Calculated properties

DFT (r2SCAN) run on RhPdCu2ZnAl3 in P4/nmm, (100) face (remark: on (100), next to Rh) finished: barrier to splitting adsorbed H2 in r2SCAN = 0.01 eV, energy of H2's fragments side by side in r2SCAN = -0.40 eV, transition-state energy for splitting H2 in r2SCAN = -0.15 eV
DFT (r2SCAN) run on In2Cr3O12 in Pbcn finished: magnetic moment = 0.00 μB/atom
r²SCAN+rVV10 run on K2Ba3Ag18 in P6/mmm finished: volume = 27.7 Å³/atom
HSE06, as a correction to r²SCAN+rVV10 run on Cd(OH)F in P63mc, (10-10) face (remark: a learned potential puts a cut that couldn't be used 0.06 J/m² lower; the crystal distorts in a learned potential) finished: ionisation energy by HSE06 = 7.66 eV, electron affinity by HSE06 at the most stable face = 3.76 eV
DFT (r2SCAN) run on ScAg5 in P-62m finished: shear modulus = 30 GPa, Young's modulus = 82 GPa
DFT (r2SCAN) run on Ca4ThGe3 in P-31m, (11-22) face finished: work function = 3.21 eV
DFT (r2SCAN) run on Ra2Sc5In3O2 in I4/mmm finished: magnetic moment = 0.00 μB/atom
hybrid DFT (HSE06) run on MgPt3B2 in P6222 finished: calculated band gap = 0.00 eV
DFT (r2SCAN) run on AlTi2Nb26S48 in P-31m, (0001) face finished: surface energy = 0.59 J/m2
r²SCAN+rVV10 run on RbKBi(BO3)(CO3) in R-3m (remark: or more) finished: hole mass in the heaviest direction = 50 mₑ
DFT (r2SCAN) run on ScMgCu4 in F-43m, (311) surface finished: surface energy = 1.59 J/m2
r²SCAN+U run on Ni11Mn2O13 in P-1 finished: formation energy = -1.34 eV/atom
DFT (r2SCAN) run on Pd2AgAu3 in Amm2 finished: shear modulus = 38 GPa, Young's modulus = 106 GPa
DFT (r2SCAN) run on NiRu in Pmmn, (012) surface finished: work function = 4.99 eV
DFT (r2SCAN) run on Heusler Co2VSi, (331) face finished: work function = 4.59 eV
DFT (r2SCAN) run on Ca3CrN3 in Cmcm, (001) surface finished: surface energy = 0.86 J/m2